## alpha-quartz SiO2 (space group P3121)
r2SCAN+U results
formation energy: -3.12 eV atom⁻¹
observed: formation enthalpy = -910.7 kJ/mol (alpha quartz, single crystal, 298.15 K)

## Cu₂MnHfS₄ (space group Pc)
r2SCAN+rVV10 results
formation energy: -1.00 eV atom⁻¹

## FeAlRh₂O₆ (space group Pmma)
r2SCAN+U results
formation energy: -1.76 eV atom⁻¹

## Os3IrB4 (space group P-6m2)
r²SCAN results
formation energy: -0.25 eV atom⁻¹

## Mg₂C₃ (space group Pnnm)
r²SCAN results
formation energy: 0.06 eV atom⁻¹
observed: formation enthalpy = 79.5 kJ/mol (298 K)

## Ba₂MgTe₃ (space group Pnma)
r²SCAN results
formation energy: -1.75 eV atom⁻¹

## tetragonal CuFe₂O₄ (space group I4₁/amd)
r2SCAN+U results
formation energy: -1.36 eV atom⁻¹
observed: CuFe2O4 (phase not stated): formation enthalpy = -230.69 kcal/mol, or -1.4291 eV/atom (single crystal, 298 K)

## Ca₄AuSb₃ (space group Pnma)
r²SCAN results
formation energy: -1.06 eV atom⁻¹

## LaCuSiTe₄ (space group Pnn2)
r2SCAN+rVV10 results
formation energy: -0.71 eV atom⁻¹

## MgPO₄ (space group P-1), non-spin-polarized
r2SCAN+U results
formation energy: -2.53 eV atom⁻¹

## Th₃SeS₂ (space group Immm)
r²SCAN results
formation energy: -1.93 eV atom⁻¹

## RbAgSnBi₂ (space group P-3m1)
r2SCAN+rVV10 results
formation energy: -0.19 eV atom⁻¹